Calculated properties

Calculations on neutral antisite Ga on the Rh sublattice in VRh$_2$Ga (space group No. 123) (vs. pure elements, 32 atoms/cell) with MACE-MPA-0 (machine-learned potential) yield an energy of formation of 0.79 eV.